| Compound | Functional | Remark | Reaction energy with each species adsorbed separately [eV] |
|---|---|---|---|
| CH₂CHC(O)CHCCHC* + O* → CHCHC(O)CHCCHC* + OH* step on the (0001) surface of Ru | r2SCAN+rVV10//rev-vdW-DF2 | not checked against measurements | 0.51 |